InPbS3 [C2/m] | r2SCAN+D3(BJ) | formation energy -0.36 eV per atom
intermetallic Fe₇Ni [Cmmm, orthorhombic] | EAM (force field) | lowest optical phonon at the zone centre (negative if imaginary) 28.11 cm⁻¹